Calculated properties

Formula & Symmetry & Method & Calculated E_g (direct) [eV] \\
\hline
Li4SeS2 & P4mm & HSE06 & 2.18 \\
MgAl2Te4 & I-4 & HSE06 & 3.04 \\